rhombohedral Li2NbO6Ta (R3, No. 146), Ti-on-Ta substitution, substitution level 1/4; PBEsol (remark: doubtful); total spin moment per cell 0.999 μB; maximum atom-resolved spin moment 0.138 μB
trigonal Al3As2P (P3m1, No. 156), neutral Al monovacancy (site 6 of 6), supercell size: 36 atoms; PBE (remark: doubtful: the moment doesn't fit the electron count, so bands are partly filled on this k-mesh); calculated widest DOS gap near the Fermi level E_F 0.886 eV; calculated highest occupied to lowest unoccupied eigenvalue gap 0.000 eV
Pb2SnS2Se (P3m1), (11-20) surface, 6.4 Å film; HSE06@PBE; calculated bandgap 0.86 eV
cubic HfO4Si (F-43m, No. 216), neutral Hf monovacancy, supercell size: 24 atoms; r2SCAN+D3(BJ); total spin moment per cell 4 μB; maximum atom-resolved spin moment 0.655 μB
trigonal GeMgN2 (P3m1, No. 156), (11-20) slab, slab thickness = 8.0 Å; PBEsol; ionization potential 4.93 eV
tetragonal In3Ru (P42/mnm, No. 136), (001) slab, slab thickness = 11.1 Å; PET-OMAD-S (machine-learned potential); surface energy γ 1.41 J/m^2
SnSi3 (P3m1), (11-20) surface, 6.0 Å film, hydrogen-capped; r2SCAN; ionization potential 5.26 eV
rhombohedral GaInSeTe (R3m, No. 160); PBE+D3(BJ); bulk modulus B_0 27 GPa